First-principles data

[DFT-HSE06] ordered Ge₀.₁₂₅Si₀.₈₇₅ (space group R3̄m): computed E_g = 0.00 eV